ordered NiP0.5As0.5 (space group P-6m2); PBEsol; unit-cell parameter a 3.495 angstrom; lattice parameter c 4.907 angstrom; calculated density 7.145 g/cm³; mean nearest-neighbour distance 2.351 angstrom; shortest nearest-neighbor distance 2.340 angstrom
Ga4Cu3Ba (space group P4/mmm); PBE; unit-cell parameter a 4.336 angstrom; lattice parameter c 8.271 angstrom